| compound | space group | case | functional | remark | result |
|---|---|---|---|---|---|
| TiZnPt10P2 | I4/mmm | - | r²SCAN | - | density 16.71 g cm⁻³; ⟨d<sub>NN</sub>⟩ 2.539 Å; a 5.560 Å; lattice constant c 13.67 Å; mean distance d<sub>avg</sub> of the 12 nearest atoms from the Zn site 2.787 Å |
| C2H10N2OTe3W | P21/c | - | HSE06+D3 | - | density 3.902 g cm⁻³; ⟨d<sub>NN</sub>⟩ 1.364 Å; a 9.033 Å; cell length b 11.37 Å; lattice constant c 13.78 Å; angle between the a and c axes of the conventional cell 129.2 ° |
| tetragonal EuCo<sub>4</sub>P<sub>3</sub> | P4/mmm | (001)-plane biaxial strain: +2% | SevenNet-l3i5 (machine-learned potential) | - | energy difference ΔE with respect to the unstrained lattice 6.917 meV atom⁻¹; mean in-plane normal stress in the tension-positive convention 3.914 GPa |
| trigonal Mg<sub>2</sub>SiS<sub>4</sub> | P-3m1 | +2% axial strain along [11-20] at fixed cross-section | r²SCAN+D3(BJ) | - | hole effective mass (harmonic mean over directions) 1.885 mₑ |
| ScNbCoZn | P4mm | - | MACE-MPA-0 (machine-learned potential) | - | elastic stiffness coefficient c<sub>44</sub> 40.02 GPa; polycrystalline Poisson's ratio ν (Hill average) 0.378; polycrystalline longitudinal elastic wave velocity v<sub>l</sub> 4.848 km s⁻¹; isotropic aggregate V<sub>S</sub> 2.147 km s⁻¹; elastic-constant Debye temperature T<sub>D</sub> 286.7 K |
| Mg3Y3PtCu2 | P-62m | at 8 GPa | LDA | - | average volume per atom 18.5 Å³ per atom |
| Sr2FeNbO6 | C2/m | -1.2% uniaxial strain along [010] | r²SCAN+rVV10 | not the ground state | maximum local spin moment 4.056 μ_B; energy difference ΔE with respect to the unstrained lattice 1.397 meV atom⁻¹; σ<sub>uniaxial</sub> (tensile > 0) -3.035 GPa |
| rhombohedral ordered Sn<sub>2.5</sub>Si<sub>0.5</sub>N<sub>4</sub> | R-3m | at the lattice parameters of Sn<sub>5</sub>GeN<sub>8</sub> | PBE0 | - | calculated band gap E<sub>g</sub> 2.06 eV |